1. coesite (silicon dioxide), Siᵢ center: r²SCAN with HSE06 band edges number of unpaired spins in charge state -2 0.00